Simulation summary

trigonal hafnium zirconium sulfide HfZr2S6 in P-3m1, neutral point defect V_S (next to 3 S and 4 Zr), supercell size: 36 atoms, reference: pure elements
functional: PBEsol
E_form: -0.08 eV

cubic TiTcPtAl intermetallic in F-43m, neutral point defect Ti_Pt, supercell size: 32 atoms, reference: pure elements
functional: LDA
remark: doubtful: it includes the strain energy of another functional's geometry
E_form: 1.88 eV

rhombohedral barium chromium sulfide Ba3Cr2S6 in R-3c
functional: r2SCAN+rVV10
remark: not the ground state
largest on-site spin moment: 2.989 μB

Ca5CoO6 in C2/m, neutral Ca interstitial, 36-atom cell
functional: HSE06
remark: doubtful
calculated widest DOS gap near the Fermi level EF: 2.484 eV

orthorhombic barium lead hafnium oxide BaPb5HfO8 in Immm
functional: HSE06
remark: doubtful: the cell and its end members may not have kept one structure
alloy formation enthalpy from the Fm-3m parent compounds Ba6HfO8 and Pb6HfO8: -4.548 meV per atom

tetragonal lead palladium fluoride PbPdF4 in I4/mcm, neutral point defect V_Pd, 24-atom simulation cell
functional: HSE06
average outward movement of the atoms coordinating the defect site: 0.259 Å
maximum host-atom displacement: 1.247 Å

orthorhombic palladium telluride Pd3Te2 in Cmcm, (100) face, film 5.8 angstroms in thickness
functional: HSE06
work function Φ: 4.70 eV

BeHgS2 in Pmn21, (100) surface, 3.7 Å film
functional: LDA
calculated VBM–CBM gap: 2.51 eV

orthorhombic TiCo7Ni intermetallic in Imm2
functional: EAM (force field)
average volume per atom: 11.8 Å³/atom

tetragonal TaRhNiCu intermetallic in I-4m2, (100) face, film 5.7 angstroms in thickness
functional: WC
remark: doubtful: it includes the strain energy of another functional's geometry
surface energy: 3.04 J/m²

tetragonal lanthanum nickel arsenide LaNiAs2 in P4/nmm, (100) face, film 4.0 angstroms in thickness
functional: HSE12
remark: doubtful
work function Φ: 4.33 eV

monoclinic cesium strontium tin selenide Cs2SrSn2Se4 in C2/m, (010) face, film 4.2 angstroms in thickness
functional: r2SCAN
remark: doubtful: the cells may differ in a second way, such as a distortion that only some of them made, so their differences needn't come from the stated change
E_vac − E_VBM: 4.37 eV

monoclinic HfVS2Se2 in Pm, sheet, 2L
functional: LDA
density of electronic states g(E) within roughly 0.2 eV on either side of the Fermi level: 0.540 states/eV per atom
spin polarization near the Fermi level: 81.44 %
largest on-site spin moment: 1.037 μB

GaAl4As2Sb3 in I-4m2, (100) surface, 6.3 Å film
functional: HSE06
surface energy: 0.69 J/m²

tetragonal yttrium iron silicide YFeSi in P4/nmm, (100) face, film 12.0 angstroms in thickness
functional: BEEF-vdW
magnetization M: 0.23 μ_B/atom

monoclinic Pt7Ag5 intermetallic in P2/m, neutral point defect V_Pt (next to 7 Ag and 5 Pt), Pt-rich environment, 24 atoms per supercell
functional: r2SCAN-L
remark: doubtful: it includes the strain energy of another functional's geometry
E_form: 0.70 eV

orthorhombic niobium vanadium carbide NbV2C in Cmcm
functional: vdW-DF3-opt1
density of electronic states g(E) within roughly 0.2 eV on either side of the Fermi level: 0.525 states/eV per atom

InGa5Te3Se3 in Cm
functional: r2SCAN+D3(BJ)
average volume per atom: 28.5 Å³/atom

MgSn4ZnO6 in Cm, sheet, 1 layer
functional: HSE06+D3
remark: doubtful
electron affinity: 2.35 eV

orthorhombic iron cobalt boride FeCo2B in Pna21
functional: PBEsol
density of electronic states g(E) within roughly 0.4 eV on either side of the Fermi level: 0.968 states/eV per atom
spin polarization near the Fermi level: -38.04 %
largest on-site spin moment: 2.034 μB
alloy formation enthalpy from the Pnma parent compounds Fe3B and Co3B: -6.260 meV per atom

hexagonal FePt2 intermetallic in P63/mmc, (11-20) face, film 8.6 angstroms in thickness
functional: PBEsol
work function Φ: 5.26 eV

copper chromium sulfide Cu2CrS4, point defect Au_Cu in a sheet, 1 out of 8
functional: PBEsol
ΔE_sub: 0.96 eV

tetragonal Mg5PdIn intermetallic in P4/mmm, point defect Hg_In, 1 out of 4
functional: r2SCAN
cell parameter a: 4.573 Å
unit-cell parameter c: 7.007 Å
doped-site bond distance d_avg, averaged over the 12 nearest neighbours: 3.095 Å
volume change per atom: -0.847 %

orthorhombic Ni2InSn2 intermetallic in Pmmn, (100) face, film 4.4 angstroms in thickness
functional: PBEsol
density of electronic states g(E) within roughly 0.2 eV on either side of the Fermi level: 0.677 states/eV per atom